Calculations on interstitial oxygen in low-density amorphous InGaZnO4 (5.53 g/cm³) (at a site where it rests at charge 0 as a peroxide ion, with O bonded to Zn at 2.09 Å, In at 2.12 Å, and O bonded to Zn at 2.14 Å, In at 2.15 Å) with hybrid DFT (HSE06) (remark: a learned potential made the glass; not checked against measurements, and a related check on crystals missed; the RPA puts such levels lower in energy; one site in one model) yield an E_CBM - E(0/2-) of 1.43 eV.